1. P3-type NaVS2, -1% uniaxial deformation along [11-20]: DFT-LDA (remark: not the ground state) net magnetic moment 0.5 μB per atom
2. Fe2PtAl3 (P4/mmm): DFT (PBEsol) net magnetic moment 0.1 μB per atom
3. orthorhombic Zr2Co3NiSi4 (zirconium cobalt nickel silicide) (C222): WC (remark: doubtful: the smearing may have much effect on the result) net magnetic moment 0.0 μB per atom
4. tetragonal CdCoOS (P4/nmm): v2-sregTM net magnetic moment 0.6 μB per atom